Simulation summary

1. InTaS2Se2, isolated sheet: r²SCAN (remark: doubtful) IP 5.9 eV